Zr2V2C3 in C2/m, (201)-oriented surface
functional: r2SCAN
work function φ: 3.7 eV

BaHg5 in P6/mmm, (21-30)-oriented surface
functional: PBEsol
work function φ: 3.7 eV